Simulation summary

HSE06 run on Bi1 In1 Te1 (R-3m) finished: computed band gap = 0.00 eV
HSE06 run on Al1 B1 Cu2 S4 (I-4) finished: computed band gap = 2.98 eV
r2SCAN run on Cd2 O4 Ti1 (Fd-3m) finished: computed band gap = 2.94 eV
HSE06 run on Sr3Hf2O7 (Ccce) finished: computed band gap = 5.69 eV